r2SCAN run on tetragonal TaNi12Ge3 (space group #123) finished: elastic shear modulus = 101 GPa, E = 264 GPa
r2SCAN run on orthorhombic LiNb8O10 (space group #47) finished: elastic shear modulus = 118 GPa, E = 303 GPa
r2SCAN run on rhombohedral MnCo2Ni2Al5 (space group #166) finished: elastic shear modulus = 87 GPa, E = 221 GPa
r2SCAN+rVV10 run on tetragonal ZrSiSe (space group #139) finished: elastic shear modulus = 71 GPa, E = 174 GPa